Q: What does PBEsol (partly with r2SCAN force constants) + T-matrix and Boltzmann transport give for the O vacancy in beta-gallia (space group C2/m) (1×10²⁰ cm⁻³ defects in charge state +2 on the threefold O site adjoining two tetrahedrally coordinated Ga, 300 K, BTE-RTA excluding scattering by free carriers) (remark: the same calculation in r2SCAN missed its lab check on dopants that give free carriers; the defect's scattering is probably a little low; a lower structure may have been missed; this charge state may not be the stable one)?
A: The phonon frequency (below which 50% of the heat is carried) is 1.8 THz and the phonon mean free path (below which 50% of the heat is carried) is 64 nm.

Task: estimate the rev-vdW-DF2 result for dissociation of adsorbed SiCl3 into adsorbed SiCl2 and an adsorbed Cl atom on Ni-terminated δ-Ni2Si(100) (axes b < a < c) (remark: this method missed its lab check).
Answer: activation barrier from the adsorbed reactant 0.22 eV

Q: What does HSE06 give for F in an interstitial position neighboring substitutional Li on the Zn site in InGaZnO4 (IGZO) (space group P2/m) (cation-ordered supercell, global-minimum configuration found per charge state) (remark: the pair may not be bound; not checked against measurements)?
A: The transition level above valence band (-1/-2) is 1.53 eV, the pressure coefficient of the transition level's height above the valence band (-1/-2) is -10 meV/GPa and the pressure coefficient of the transition level's depth below the conduction band (-1/-2) is 33 meV/GPa.

Q: What does RPBE//rev-vdW-DF2 give for the reaction AlH3(N(CH3)3)(g) + IrF6(g) → Ir(s) + AlF3(g) + N(CH3)3(g) + 3 HF(g) (remark: this method missed its lab check, putting depositions too far uphill)?
A: The electronic reaction energy is -9.68 eV, the reaction free energy with each gas at 1 bar (200 °C) is -11.63 eV, the reaction free energy with each gas at 1 bar (300 °C) is -12.06 eV and the reaction free energy with each gas at 1 bar (400 °C) is -12.48 eV.

Task: estimate the transition-state theory on rev-vdW-DF2//r2SCAN+rVV10 result for the reaction O-H* + WCl5 → O-WCl4* + HCl at a full inhibitor layer of bis(dimethylamino)dimethylsilane (bound by SiMe2(NMe2)2 + H* → SiC4H12N* + C2H7N; 2.1 per nm²), less one molecule per cell, on amorphous SiO2 film surface with an areal OH density of 4.1/nm² (A = 1.45 nm², P = 10 Pa) (remark: not checked against measurements; one patch of a glass that a learned potential made; the reference layer relaxed to a lower form; the slab has a lower form; with estimated vibrations).
Answer: log10 of the net rate per site in s⁻¹, ignoring competing reactions (250 °C) -2.9, log10 of the net rate per site in s⁻¹, ignoring competing reactions (400 °C) -2.4 and log10 of the net rate per site in s⁻¹, ignoring competing reactions (550 °C) -2.1

Task: estimate the rev-vdW-DF2 result for 2L ZrSe2 with antiparallel AbC-AcB stacking order (stacking listed bottom to top, anions in uppercase) (remark: not checked against measurements).
Answer: valence band maximum relative to the vacuum above -5.657 eV and conduction band minimum relative to the vacuum above -5.340 eV

Task: estimate the transition-state theory on HSE06-D3(BJ)//r2SCAN+rVV10 result for the reaction Hf(NMe2)4 → HfC8H24N4(H)* (in which the surface's O-H bond parts, with what it took from the surface in brackets; Hf(NMe2)4 = tetrakis(dimethylamido)hafnium) at a full inhibitor layer of butylphosphonic acid (bound by BuPO3H2 + OH* → PC4H10O3* + H2O; 3.3 per nm²), less one molecule per cell, on amorphous HfO2 film surface with an areal OH density of 6.7/nm² (A = 1.19 nm², P = 10 Pa) (remark: not checked against measurements; from a constrained structure, not a true saddle; one patch of a glass that a learned potential made; with estimated vibrations).
Answer: log10 of the rate constant of the reaction from the adsorbed state in s⁻¹ (250 °C) 7.9

Q: What does HSE06 + Boltzmann transport with a constant relaxation time give for SnNi2Hf2 (space group P42/mnm) (after r2SCAN structural relaxation) (remark: the same calculation in r2SCAN missed its lab check on Hall coefficients for a constant mean free path; the mean Hall coefficient's sign depends on the scattering that is assumed)?
A: The ordinary weak-field Hall coefficient at 295 K (negative if electron-like) (field along a) is 5.59 ×10⁻¹⁰ m³/C, the ordinary weak-field Hall coefficient at 295 K (negative if electron-like) (field along c) is 28.5 ×10⁻¹⁰ m³/C and the ordinary weak-field Hall coefficient at 295 K (negative if electron-like) (averaged over directions) is 13.2 ×10⁻¹⁰ m³/C.

Q: What does r²SCAN give for slip by 1/3[11-20] on (0001) in TiSi2 (space group P6222) (between atomic planes 2.19 Å apart) (remark: not checked against measurements)?
A: The unstable stacking fault energy (relaxed only along the normal) is 1498 mJ/m², the fraction of the slip at the energy's maximum (relaxed only along the normal) is 0.28 and the greatest restoring stress (relaxed only along the normal) is 19.53 GPa.

Q: What does optB88-vdW//r2SCAN+rVV10 give for the reaction [CH3O3S]* + MoCl5 → Cl* + [CH3O3S]MoCl4* at a full inhibitor layer of methanesulfonic acid (bound by MeSO3H → CH3SO3* + ½ H2; 6.1 per nm²) on pristine W(110) (slab cell with a surface area of 1.48 nm²) (remark: not checked against measurements; from a constrained structure, not a true saddle)?
A: The transition-state energy (relative to the separated reactants) is 2.74 eV.

Task: estimate the LDA on r2SCAN+rVV10 geometries result for a slab model of the tetragonal Hf0.5Zr0.5O2 (001) surface (P42/nmc, free-standing, 5 cation layers) (indexed with a = 3.6 Å, b = 3.6 Å, c = 5.2 Å, alternating Hf/Zr layers, no adsorbates) (remark: not checked against measurements).
Answer: surface energy (mean of both faces) 1.70 J/m², energy relative to the bulk monoclinic (P21/c) phase 626.8 meV per cation, energy of the crystal that it was cut from relative to the bulk monoclinic (P21/c) phase 84.5 meV per cation and magnitude of the difference between its faces' vacuum levels 0.01 eV

Task: estimate the r²SCAN result for the (211) boundary between twin-related β-Sn grains (remark: r2SCAN puts another bulk phase lower; a lower structure may exist; may depend on the cell's size).
Answer: shortest Sn-Sn distance 3.00 Å

Task: estimate the r2SCAN+rVV10 result for Hf0.5Zr0.5O2:Fe (Pca2₁, 12.5% cation-site substitution, 3.12% of O sites vacant for charge balance) (zero stress, single Hf14Zr14Fe4O62 SQS, single domain, axis 1 ∥ long axis, axis 3 ∥ P (fluorite reference)).
Answer: clamped-ion piezoelectric constant e33 0.50 C/m², internal-strain part of the piezoelectric constant e33 -1.87 C/m² and clamped-ion elastic constant C33 429 GPa

Task: estimate the PBE0-D3(BJ) result for the gas-phase reaction SiCl2(py) → SiCl2 + pyridine (py: pyridine) (remark: not checked against measurements).
Answer: bond dissociation enthalpy at 298 K 108.3 kJ/mol and reaction entropy at 298 K and 1 bar 164 J/(mol K)

Q: What does r2SCAN ΔSCF on r2SCAN+rVV10 geometries give for a C atom (bonded to 3 H and C; C-C 1.51 Å) of intact adsorbed Si(OEt)4 on bare Ru(0001) (coverage 0.99 per nm²) (remark: not checked against measurements)?
A: The initial-state part of the C 1s shift (relative to C bonded to 3 H and C in gaseous Si(OEt)4, after adding the adsorbate-free surface's work function) is 2.51 eV.

Task: estimate the transition-state theory on PBEsol with r2SCAN+rVV10's prefactor result for a single Zn adatom on monolayer MoS2 (remark: the same calculation in r2SCAN+rVV10 missed its lab check on barriers; only a scale, as the barrier is under 3 kT).
Answer: rate per path of hopping in the easiest direction (25 °C) 1.8e+11 s⁻¹, rate per path of hopping in the easiest direction (100 °C) 2.4e+11 s⁻¹, rate per path of hopping in the easiest direction (250 °C) 3.3e+11 s⁻¹ and rate per path of hopping in the easiest direction (400 °C) 3.9e+11 s⁻¹